Calculated properties

tetragonal Pb₂LaNbO₆ (I4/m) / DFT (r2SCAN) / harmonic mean of the directional hole effective masses: 0.674 mₑ
rhombohedral Cu₃Co (R3̄m) / optB86b-vdW / average DOS within approximately ±0.2 eV of the Fermi level: 0.826 states/eV per atom / mean magnitude of the group velocity on the Fermi surface: 3.262 10⁵ m/s / degree of spin polarisation around EF: -55.87 % / max. atomic spin moment ms: 1.390 μB
cubic ZrZn₆ (Fm3̄m) / DFT (r2SCAN) / ρ_calc: 6.308 g cm⁻³ / nearest-neighbor distance averaged over all atoms: 2.823 angstrom / length of lattice vector a: 7.985 angstrom / mean bond length between the Zn site and its 10 nearest neighbours: 2.823 angstrom
tetragonal ordered HgSe₀.₂₅Te₀.₇₅ (I4̄2m) / hybrid DFT (HSE06) / formation energy per atom: -0.28 eV per atom